bare Co(0001), reaction HfCl4 → HfCl3* + Cl* at a full inhibitor layer of butanethiol (bound by BuSH → C4H9S* + ½ H2; 6.1 per nm²), less one molecule per cell,, 1.47 nm² cell, gas at 10 Pa by transition-state theory on r²SCAN+rVV10 (remark: not checked against measurements; from a constrained structure, not a true saddle; the product can fall back, so it assumes a further step that takes 1 s; the top may be a constrained point on the way into the layer; with estimated vibrations) -> log10 of the net rate per site in s⁻¹ at 150 °C, ignoring competing reactions -7.3, log10 of the net rate per site in s⁻¹ at 250 °C, ignoring competing reactions -8.0, log10 of the net rate per site in s⁻¹ at 350 °C, ignoring competing reactions -8.7
pristine (100) surface of TiN, reaction TiI4 → TiI3* + I*, 1.16 nm² surface unit cell by optB88-vdW//r²SCAN+rVV10 (remark: not checked against measurements) -> adsorbed-product state energy with respect to the isolated reactants -3.34 eV
Si(100)-(2×1), with one H on each dimer atom, then modified (H replaced by Cl: 6.8 per nm²), recoil ejection of Cl from the surface, kick along the outward normal to the Cl atom, which has 1 Cl-Si bond to the surface and is outermost, 1.18 nm² cell at 0 K, one trajectory after a recoil of 5.111 eV by r²SCAN molecular dynamics -> normal kinetic energy of the Cl atom at 10.13 fs 4.11 eV, normal kinetic energy of the Cl atom at 22.51 fs 2.72 eV, normal kinetic energy of the Cl atom at 38.02 fs 1.60 eV, normal kinetic energy of the Cl atom at 58.61 fs 0.84 eV, normal kinetic energy of the Cl atom at 82.46 fs 0.54 eV
the aqueous equilibrium [Cd(H2O)7]²⁺ + HO2⁻ ⇌ [Cd(HO2)(H2O)5]⁺ + 2 H2O, ligand, in any protonation state: peroxide by ωB97M-V/SMD//B3LYP-D4 with 12 explicit outer waters plus a DLPNO-CCSD(T) correction found without them (remark: the same calculation in ωB97M-V/SMD missed its lab check; the method's mean absolute error on like measurements is 2.3 log units) -> lg K for complex formation at 25 °C 5.3
gaseous Al(CH3)ClF by PBE0-D3(BJ) -> Al-C bond length (central atom to ligand) 1.925 Å, Al-Cl bond length (central atom to ligand) 2.088 Å, Al-F bond length (central atom to ligand) 1.645 Å, intrinsic atomic orbital charge of the central Al atom 1.34 e, atoms-in-molecules (AIM) charge of the central Al 2.40 e
AlN, layered hexagonal, buckling suppressed by constraint, Sc dopant on 8.33% of cation sites, fully relaxed Al44Sc4N48 supercell, one special quasi-random structure by r²SCAN+rVV10 -> a-axis lattice parameter 3.326 Å, c-axis lattice parameter 4.168 Å
monoclinic HfO2 [P21/c, #14], (F_O + F_i) complex, charge +1, spin 1/2, on the O site with 3 Hf at a mean 2.08 Å, about C1 symmetry, nucleus: F with 1 O at 2.13 Å, 3 Hf at 2.22 to 2.47 Å and 1 F at 2.29 Å, part of the defect, 2.13 Å from the atom with the most spin by HSE06 (remark: a lower, rearranged state exists; in a test radical the isotropic part was over 25% off the all-electron value) -> ¹⁹F isotropic hfc constant 316 MHz, anisotropic hf coupling A_aniso of ¹⁹F (A∥ = A_iso + 2A_aniso) 150 MHz
reaction Ru(acac)3* + O* → Ru(acac)2* + CH3C(O)2CHC(CH3)O* on Ru(10-11), acac: acetylacetonate by optB88-vdW//rev-vdW-DF2 (remark: the same calculation in rev-vdW-DF2 missed its lab check; close to its periodic image, so may depend on the cell's size; the barrier may be far too high, as the path may not begin at the reactant's lowest pose; only an estimate, as no saddle converged) -> activation energy relative to the separately adsorbed reactants 2.32 eV
RhAl [Pm-3m], Cu on Al's site by LAK + defect scattering theory (remark: not checked against measurements; may not be converged with the cell's size) -> residual resistivity per atomic percent in the dilute limit 3.71 μΩ cm per at.%
bare hexagonal La2O3(0001), reaction HfCl4 → HfCl3* + Cl* (dissociative adsorption), surface cell area 1.20 nm² by transition-state theory on RPBE//r²SCAN+rVV10 (remark: r2SCAN+rVV10 missed its lab check on barriers; a lower path may exist; the saddle may be that of another motion) -> log10(k/s⁻¹) from the adsorbed state at 100 °C 8.0, log10(k/s⁻¹) from the adsorbed state at 200 °C 8.9, log10(k/s⁻¹) from the adsorbed state at 300 °C 9.5, log10(k/s⁻¹) from the adsorbed state at 400 °C 9.9
NaCl-type BaO, stress-free, space group Fm-3m, pseudocubic axes a ≤ b ≤ c by PBEsol (remark: the same calculation in PBEsol on the r2SCAN+rVV10 structure missed its lab check) -> ε∞ along a 4.28, ion-clamped dielectric constant along b 4.28, clamped-ion dielectric constant in the c direction 4.28
α-cristobalite SiO2(101) with 4.9 single silanols per nm², C atom (in C7H11HfN; bonded to H, 2 C and Hf; one of 5 alike) of the adsorbed product of the step O-Hf(C5H5)(NMe2)2* + H → O-Hf(C5H5)(NMe2)* + HNMe2 (earlier: HfCp(NMe2)3 binds at O-H and loses NMe2 as HNMe2), coverage 0.61 per nm² by HSE06 ΔSCF on r²SCAN+rVV10 geometries (remark: not checked against measurements; the product may have lower forms) -> C 1s CLS (zero at C attached to H, 2 C and Hf in gas-phase Hf(C5H5)(NMe2)3) -0.26 eV
reaction Ta(N(CH3)2)4* → Ta(N(CH3)2)3* + N(CH3)2* on N-terminated ε-TaN(10-11) by optB88-vdW//rev-vdW-DF2 (remark: the same calculation in rev-vdW-DF2 missed its lab check) -> reaction barrier measured from the adsorbed reactant 0.03 eV
monoclinic P21/c ZrO2 with 3.12% cation-site Mg doping and 1.56% of O sites vacant for charge compensation, fully relaxed Zr31MgO63 supercell, one special quasi-random structure by r2SCAN -> mean strain-clamped static permittivity, electronic plus ionic 19.6, lowest principal clamped static permittivity ε^S 16.5, middle eigenvalue of the static dielectric tensor at fixed strain 20.5, largest eigenvalue of the static dielectric tensor at fixed strain 21.8
adsorbed Mo(C6H6)2 on Mo(110) with preadsorbed O at 4.6 atoms/nm², 1.75 nm² surface supercell by rev-vdW-DF2 (remark: this method missed its lab check on clean surfaces) -> adsorption energy E_ads (negative = bound) -1.87 eV, adsorption energy difference from the bare surface (positive if weaker) 0.15 eV
amorphous Ta2O5 surface with an OH density of 4.7 nm⁻², inhibitor layer of (dimethylamino)trimethylsilane (bound by SiMe3(NMe2) + H* → SiC3H9* + C2H7N), 1.27 nm² surface unit cell by optB88-vdW//r²SCAN+rVV10 (remark: r2SCAN+rVV10 missed its lab check on layers' densities and losses; one patch of a glass that a learned potential made; the slab has a lower form) -> saturation coverage, until sites run out or further molecules gain over 0.9 eV less than the first 3.9 molecules per nm²
H-atom loss on electron ionization of gaseous CH3CHF2 (products: CH3CF2⁺ + H + 2 e⁻), parent molecule: 1,1-difluoroethane by CCSD(T)//ωB97X-D3(BJ) -> thermochemical threshold Eth(0 K) 12.06 eV
F⁺ fragment ion production via e⁻ + SeOF4 → SeOF3 + F⁺ + 2e⁻ in the gas phase by PBE0-D3(BJ)//ωB97X-D3(BJ) (remark: not checked against measurements) -> thermochemical threshold Eth(0 K) 20.31 eV
the gas-phase reaction Te(NEtMe)2 + NH3 → Te(NH2)(NEtMe) + HNEtMe by transition-state theory on r²SCAN-D4//PBE0-D3(BJ) (remark: not checked against measurements; the barrier from the reactants' complex may be much higher) -> log10 k_eff (s⁻¹) per molecule at 100 Pa co-reactant pressure and 200 °C -4.0, log10 k_eff (s⁻¹) per molecule at 100 Pa co-reactant pressure and 300 °C -2.9, log10 k_eff (s⁻¹) per molecule at 100 Pa co-reactant pressure and 400 °C -2.1
reaction Rh(acac)(cod)* → Rh(cyclo[CH2CH2CHCHCH2CHCHCH])(acac)* + H* on Rh(111) precovered with 10.2 Si per nm², 1.57 nm² cell, acac: acetylacetonate, cod: 1,5-cyclooctadiene by harmonic transition-state theory on RPBE//rev-vdW-DF2 (remark: the barrier may be far too high, as the path may not begin at the reactant's lowest pose; the surface itself rearranges; only an estimate, as no saddle converged; may be too fast, as any rise to the separated fragments isn't counted) -> log10 of the reactive sticking probability at 300 °C -6.9
MgO, N_O, charge +2, spin 1/2, about C2v symmetry, nucleus: N with 1 O at 1.46 Å and 4 Mg at 1.98 to 2.33 Å, part of the defect and with the most spin by r²SCAN on HSE06 geometries (remark: this charge is never the stable one) -> ¹⁴N nuclear quadrupole coupling constant -8.81 MHz, Voronoi atomic spin population ρ 0.703 electrons
amorphous InGaZnO_x (In/Ga/Zn molar ratio 1/1/2), Zn atom (bonded to 4 O at 1.92 to 2.01 Å), no defects, quench #5 by r2SCAN (remark: such values missed their lab check; a learned potential made the glass) -> ⁶⁷Zn quadrupolar coupling constant C_Q 21.1 MHz, asymmetry parameter η of the electric field gradient tensor 0.65
bond cleavage in adsorbed SiClI2 yielding SiClI* + I* on the Mo/Si termination of tetragonal MoSi2(110) by RPBE//rev-vdW-DF2 (remark: further bonds break past the saddle) -> reaction barrier measured from the adsorbed reactant 0.12 eV
hydrogen-terminated AlN(000-1) surface, reaction SiH4(g) + H* → SiH3* + H2(g) (exchange with a surface group; the molecule's H atom bonds to the surface group's H atom, and the rest of the molecule stays on the surface) at a surface N atom, 3/4 ML H, 1.00 nm² supercell by ωB97M-V//r²SCAN+rVV10 (remark: not checked against measurements) -> Ea (relative to the adsorbed state) 0.96 eV, saddle-point energy relative to the separated reactants 0.53 eV, Ea,rev (from adsorbed products) 0.98 eV, overall reaction barrier, maximum energy rise from any state to a subsequent state, including product desorption 0.96 eV
Al [Fm-3m], Ni on Al's site at the intrinsic stacking fault on (111), relative to its site in the bulk by RPBE on rescaled r²SCAN geometries (VASP) (remark: not checked against measurements) -> relative energy of the site with local hexagonal stacking at a distance of 1.2 Å from the middle of the fault 0.070 eV, relative energy of the site with local cubic stacking at a distance of 3.5 Å from the middle of the fault 0.068 eV, relative energy of the site with local cubic stacking at a distance of 5.8 Å from the middle of the fault -0.046 eV
GeH4/Ta(110), clean surface, coverage 0.81 per nm², reacted: split into GeH (on Ta) and 3 × H (on Ta), 3 Ge-H bonds opened by r²SCAN+rVV10 (remark: this method missed its lab check) -> reactive adsorption energy relative to the gas-phase molecule (negative = exothermic) -5.50 eV
amorphous InGaZnO_x (In/Ga/Zn molar ratio 1/1/4), O atom (neighbours Ga at 1.92 Å (which has 4 O), Ga at 1.98 Å (4 O), Zn at 2.06 Å (4 O), Zn at 2.09 Å (4 O); 1.46 Å from the defect) at an O vacancy (charge +2; the missing O was bonded to 1 In, 1 Ga and 2 Zn; nearest metals Zn at 1.7 Å, Zn at 2.1 Å, Ga at 2.3 Å, In at 2.7 Å and Zn at 3.1 Å) by LAK with a full core hole on r²SCAN geometries (remark: such values missed their lab check; a learned potential made the glass) -> E_onset(with defect) − E_onset(without defect) for the same atom's O K-edge absorption 0.43 eV, change in oxygen K-edge X-ray absorption centroid energy from that of the same atom without the defect -0.67 eV
Zn–Mo pair (neutral atoms, isolated), lowest state found, referenced to the free atoms by scalar-relativistic r²SCAN (remark: not checked against measurements) -> V(r = 2.2 Å) 0.477 eV, V(r = 2.4 Å) -0.171 eV, V(r = 2.6 Å) -0.404 eV
amorphous gallium-zinc oxide (1:5 Ga:Zn), O atom (bonded to 1 Ga and 2 Zn; 3.11 Å from the defect) at interstitial H (charge -1; as a hydroxyl; nearest metals Zn at 2.5 Å, Zn at 2.6 Å, Zn at 2.7 Å, Zn at 3.0 Å and Zn at 3.0 Å) by r2SCAN (remark: such values missed their lab check; a learned potential made the glass; it may ionize in a larger cell; metals trap two of the electrons, and in HSE06 such forms are almost never as stable as charge +1) -> ¹⁷O quadrupole coupling constant (C_Q) 4.88 MHz, asymmetry parameter η of the electric field gradient tensor 0.69
TaHI4* + H* → TaI4* + H2* on Al-terminated Al3Ta(110) by RPBE//rev-vdW-DF2 -> activation energy relative to the separately adsorbed reactants 1.17 eV
gas-phase negative ion formation via e⁻ + TiCl2(OH) → TiCl(OH)⁻ + Cl by CCSD(T)//ωB97X-D3(BJ) (remark: not checked against measurements) -> thermochemical threshold Eth(0 K) 3.87 eV
free-standing (101) slab of polar orthorhombic (Pca21) Hf0.5Zr0.5O2 with 12 cation layers, polar along c, Hf and Zr ordered in alternate layers, positive face with 3 adsorbed H2O minus 1 H⁺, negative face with 3 adsorbed H2O plus 1 H⁺, all per 37 Å² by r²SCAN+rVV10 (remark: not checked against measurements) -> mid-film polar off-centering as a proportion of bulk, measured along the bulk off-centering direction 107 %, in-plane cation–anion polar displacement magnitude δ∥ at the film center 0.217 Å, mid-slab polar offset of cations from anions in the direction of the positive surface 0.219 Å